Calculations on rhombohedral GeSb₂Te₄(0001)/rock-salt KF(100) with r2SCAN+rVV10 with HSE06 band edges yield an Ev(GeSb₂Te₄) - Ev(KF) of 3.45 eV.
Calculations on F-43m InP(110) on F-43m AlSb(110) with r2SCAN+rVV10 with HSE06 band edges yield an Ev(InP) - Ev(AlSb) of -0.69 eV and an Ec(InP) - Ec(AlSb) of -0.86 eV.
Calculations on half-Heusler TmNiSb(110)/monoclinic ZrSe₃(001) with r2SCAN+rVV10 with HSE06 band edges (remark: 4f levels left out) yield an Ev(TmNiSb) - Ev(ZrSe₃) of 0.80 eV and an Ec(TmNiSb) - Ec(ZrSe₃) of 0.23 eV.
With r2SCAN+rVV10 with HSE06 band edges, we obtain for tetragonal SrO₂(001)/rhombohedral BaNiF₆(101̄0) an Ev(SrO₂) - Ev(BaNiF₆) of 2.48 eV and an Ec(SrO₂) - Ec(BaNiF₆) of 3.21 eV.
With r2SCAN+rVV10 with HSE06 band edges, we obtain for Cmcm Sr2Ta2O7(010) on R-3m NaTlO2(10-14) an Ev(Sr₂Ta₂O₇) - Ev(NaTlO₂) of -0.97 eV and an Ec(Sr₂Ta₂O₇) - Ec(NaTlO₂) of 1.56 eV.
Calculations on cubic IrP₃(110)/cubic Mg₂Sn(110) with r2SCAN+rVV10 with HSE06 band edges yield an Ev(IrP₃) - Ev(Mg₂Sn) of 0.20 eV and an Ec(IrP₃) - Ec(Mg₂Sn) of 0.85 eV.
Calculations on antifluorite Li₂O(111)/cubic BP(111)B with r2SCAN+rVV10 with HSE06 band edges yield an Ev(Li₂O) - Ev(BP) of -2.60 eV and an Ec(Li₂O) - Ec(BP) of 2.11 eV.
With r2SCAN+rVV10 with HSE06 band edges, we obtain for tetragonal Ba₄As₂O(101)/tetragonal CuBSe₂(103) an Ev(Ba₄As₂O) - Ev(CuBSe₂) of 0.97 eV and an Ec(Ba₄As₂O) - Ec(CuBSe₂) of -0.25 eV.
With r2SCAN+rVV10 with HSE06 band edges, we obtain for P-3m1 HfS2(0001) on R3m MoS2(0001) an Ev(HfS₂) - Ev(MoS₂) of -1.12 eV and an Ec(HfS₂) - Ec(MoS₂) of -0.69 eV.
Calculations on Fd-3m MgAl2O4(100) on P4/nmm SrTiN2(001) with r2SCAN+rVV10 with HSE06 band edges yield an Ev(MgAl₂O₄) - Ev(SrTiN₂) of -3.22 eV and an Ec(MgAl₂O₄) - Ec(SrTiN₂) of 2.13 eV.
With r2SCAN+rVV10 with HSE06 band edges, we obtain for Pbam Ca2SnO4(010) on C2/c Nb2O5(100) an Ev(Ca₂SnO₄) - Ev(Nb₂O₅) of 0.07 eV and an Ec(Ca₂SnO₄) - Ec(Nb₂O₅) of 0.44 eV.
With HSE06, we obtain for P-4m2 InGaP2(112) [zincblende (110)] on Fd-3m Si(110), fit 2 (remark: not checked against measurements) an Ev(InGaP₂) - Ev(Si) of -0.21 eV and an Ec(InGaP₂) - Ec(Si) of 0.46 eV.
With r2SCAN+rVV10 with dielectric-dependent hybrid r2SCAN band edges, we obtain for chalcopyrite AgGaTe₂(110)/chalcopyrite CuAlTe₂(110) (remark: not checked against measurements) an Ev(AgGaTe₂) - Ev(CuAlTe₂) of 0.07 eV and an Ec(AgGaTe₂) - Ec(CuAlTe₂) of -1.01 eV.
With r2SCAN+rVV10 with HSE06 band edges, we obtain for P21/c LaTaO4(100) on I-42d CuGaSe2(110) an Ev(LaTaO₄) - Ev(CuGaSe₂) of -3.10 eV and an Ec(LaTaO₄) - Ec(CuGaSe₂) of 0.53 eV.
Calculations on R-3m GaGeTe(0001) on Pnma GeS(001) with r2SCAN+rVV10 with HSE06 band edges yield an Ev(GaGeTe) - Ev(GeS) of 0.24 eV and an Ec(GaGeTe) - Ec(GeS) of -0.65 eV.
Calculations on hexagonal MoSe₂(0001)/c-BN(110) with r2SCAN+rVV10 with HSE06 band edges yield an Ev(MoSe₂) - Ev(BN) of 2.68 eV and an Ec(MoSe₂) - Ec(BN) of -1.71 eV.